Calculated properties

Co4AlTa (F-43m) by PBE -> formation energy per atom -0.25 eV atom⁻¹
LiLaPbP2 (Pmmm) by PBEsol -> formation energy per atom -0.75 eV atom⁻¹
Au4WO4 (I4/mmm) by r²SCAN (remark: doubtful: it includes the strain energy of another functional's geometry) -> formation energy per atom -0.43 eV atom⁻¹
MgGaAlSe4 (R3m) by PBEsol (remark: doubtful: it includes the strain energy of another functional's geometry) -> formation energy per atom -0.74 eV atom⁻¹
Hf2LaNaO6 (P4/mmm) by WC (remark: doubtful: it includes the strain energy of another functional's geometry) -> formation energy per atom -3.38 eV atom⁻¹
Sb2TaNbSe8, two-dimensional (2D) nanosheet by PBEsol -> formation energy per atom -0.48 eV atom⁻¹
PtHfS2Se2 (C2/m) by PBE+D3(BJ) -> formation energy per atom -0.90 eV atom⁻¹
Nb2AlScO8 (C222) by r²SCAN -> formation energy per atom -3.20 eV atom⁻¹
Nb5Si3 (P63/mcm) by r²SCAN (remark: doubtful: it includes the strain energy of another functional's geometry) -> formation energy per atom -0.63 eV atom⁻¹; vs experiment: Nb5Si3 (I4/mcm): formation enthalpy -486 kJ/mol, or -0.629 eV/atom (298 K)
VTaSnS6, two-dimensional (2D) nanosheet by r²SCAN (remark: doubtful: it includes the strain energy of another functional's geometry) -> formation energy per atom -0.82 eV atom⁻¹
TiSnPb2O6 (P4/mmm) by PBE -> formation energy per atom -1.79 eV atom⁻¹
dizinc stannate (I-42d) by LDA (remark: doubtful: it includes the strain energy of another functional's geometry) -> formation energy per atom -1.69 eV atom⁻¹
VNb2TaN4 (R3m) by PET-OMat-S (machine-learned potential) -> formation energy per atom -0.95 eV atom⁻¹
Ga6Ni5Mg4 (R3m) by PBE -> formation energy per atom -0.21 eV atom⁻¹
AlB2P3 (P-6m2) by r²SCAN (remark: doubtful: it includes the strain energy of another functional's geometry) -> formation energy per atom 0.03 eV atom⁻¹
CsCaHfNbO6 (F-43m) by PBEsol -> formation energy per atom -2.88 eV atom⁻¹